Computed values

Calculations on Li substituting for Ru in Ru2Al3 in I4/mmm (25% Li) with HSE06 yield a near-Fermi-level density of states (DOS, window half-width ≈ 0.4 eV) of 0.256 states/eV per atom. Calculations on tetragonal FeCoAl2 in #123 (biaxially strained by +2.25% in the (001) plane) with TM yield a near-Fermi-level density of states (DOS, window half-width ≈ 0.4 eV) of 0.738 states/eV per atom, a spin polarisation of the electronic states near the Fermi level of -46.47 % and a largest local magnetic moment (spin contribution) of 0.549 Bohr magnetons. With vdW-DF-cx, we obtain for Ni substituting for Ir in La2IrPd in Fm-3m (1 in 8) a near-Fermi-level density of states (DOS, window half-width ≈ 0.4 eV) of 0.648 states/eV per atom. With HSE06, we obtain for monoclinic HfZrTaSi6 in #3 a near-Fermi-level density of states (DOS, window half-width ≈ 0.4 eV) of 0.218 states/eV per atom. Calculations on a neutral vacancy on the Ti sublattice (next to 3 C and 3 O) in rhombohedral Ti4C3O in #166 (32-site supercell) with r2SCAN yield a near-Fermi-level density of states (DOS, window half-width ≈ 0.4 eV) of 0.200 states/eV per atom. With MS-B86bl, we obtain for Nb substituting for Sn in L12 Ni3Sn in Pm-3m (1 in 8) a near-Fermi-level density of states (DOS, window half-width ≈ 0.4 eV) of 0.642 states/eV per atom. Calculations on a neutral V-on-Fe antisite in V6MoFe in Pm-3 (32-atom cell) with HISS yield a near-Fermi-level density of states (DOS, window half-width ≈ 0.4 eV) of 0.793 states/eV per atom. With PBEsol, we obtain for orthorhombic CuMnZrS4 in #74 a near-Fermi-level density of states (DOS, window half-width ≈ 0.4 eV) of 0.475 states/eV per atom, a spin polarisation of the electronic states near the Fermi level of -3.94 % and a largest local magnetic moment (spin contribution) of 3.013 Bohr magnetons. With PBEsol, we obtain for Mn3Fe8Si5 in Pm-3m a near-Fermi-level density of states (DOS, window half-width ≈ 0.4 eV) of 0.673 states/eV per atom, a spin polarisation of the electronic states near the Fermi level of 80.32 % and a largest local magnetic moment (spin contribution) of 2.469 Bohr magnetons. With HSE12s, we obtain for a Lu substitutional on In in tetragonal InBi in #129 (Lu doping level: 25%) (remark: doubtful: it relaxed to a cell whose proportions differ from the given one's by over 8%) a near-Fermi-level density of states (DOS, window half-width ≈ 0.4 eV) of 0.279 states/eV per atom. With r²SCAN+SOC, we obtain for Nb3TaC3 in Cmcm a near-Fermi-level density of states (DOS, window half-width ≈ 0.4 eV) of 0.432 states/eV per atom. Calculations on triclinic Ir3Co4 in #2 with HSE06 yield a near-Fermi-level density of states (DOS, window half-width ≈ 0.4 eV) of 0.532 states/eV per atom. With r2SCAN, we obtain for Ni substituting for As in Ag3AsO4 in P-43n (1 in 4) a near-Fermi-level density of states (DOS, window half-width ≈ 0.4 eV) of 0.330 states/eV per atom, a spin polarisation of the electronic states near the Fermi level of -38.29 %, a total spin moment per cell of 5.002 Bohr magnetons and a largest local magnetic moment (spin contribution) of 1.919 Bohr magnetons. With mBEEF, we obtain for a S substitutional on B in tetragonal CaPt3B in #99 (substitution level 1/8) a near-Fermi-level density of states (DOS, window half-width ≈ 0.4 eV) of 0.309 states/eV per atom. With HSE06, we obtain for Se substituting for O (site 3 of 4) in Fe2Bi5O12 in P-1 (1 in 24) (remark: not the ground state; doubtful: the cells may differ in a second way, such as a distortion that only some of them made, so their differences needn't come from the stated change) a near-Fermi-level density of states (DOS, window half-width ≈ 0.4 eV) of 0.020 states/eV per atom and a largest local magnetic moment (spin contribution) of 3.394 Bohr magnetons. Calculations on a Se substitutional on Br (next to 3 Sc and 1 Y) in monoclinic Y2Sc2BBr5 in #12 (substitution level 1/15) with r²SCAN+rVV10 (remark: doubtful: the average over energy may be far from the value at the Fermi level itself, and can even change the other way) yield a near-Fermi-level density of states (DOS, window half-width ≈ 0.4 eV) of 0.366 states/eV per atom. With r2SCAN, we obtain for a neutral vacancy on the S sublattice (site 2 of 3) in rhombohedral Co3NiAs3S5 in #146 (24-site supercell) a near-Fermi-level density of states (DOS, window half-width ≈ 0.4 eV) of 0.432 states/eV per atom. Calculations on a neutral Mo vacancy in Ti3Mo2Ni in P4/mmm (24-atom cell) with LDA yield a near-Fermi-level density of states (DOS, window half-width ≈ 0.4 eV) of 1.109 states/eV per atom. With TM, we obtain for an Ag substitutional on Al in D03 Fe3Al (substitution level 1/8) a near-Fermi-level density of states (DOS, window half-width ≈ 0.4 eV) of 0.916 states/eV per atom, a spin polarisation of the electronic states near the Fermi level of -40.57 %, a total spin moment per cell of 50.08 Bohr magnetons and a largest local magnetic moment (spin contribution) of 2.367 Bohr magnetons. Calculations on a neutral vacancy on the S sublattice (site 1 of 2) in rhombohedral Y8SiSe3S4 in #166 (32-site supercell) with HSE06 yield a near-Fermi-level density of states (DOS, window half-width ≈ 0.4 eV) of 0.335 states/eV per atom. Calculations on Nb2Mo16C9 in C2 (middle pair) with PBEsol yield a near-Fermi-level density of states (DOS, window half-width ≈ 0.4 eV) of 0.596 states/eV per atom and a pair interaction energy (negative = attractive) of -0.025 eV. Calculations on Zr2SeTe2S in Cm with vdW-DF-cx yield a near-Fermi-level density of states (DOS, window half-width ≈ 0.4 eV) of 0.201 states/eV per atom. With LDA, we obtain for a neutral vanadium-on-W antisite in rhombohedral WTi2VC4 in #166 (32-site supercell) a near-Fermi-level density of states (DOS, window half-width ≈ 0.4 eV) of 0.397 states/eV per atom. With rVV10, we obtain for tetragonal Fe8MnSi15 in #107 a near-Fermi-level density of states (DOS, window half-width ≈ 0.4 eV) of 0.401 states/eV per atom, a spin polarisation of the electronic states near the Fermi level of 9.51 % and a largest local magnetic moment (spin contribution) of 3.052 Bohr magnetons.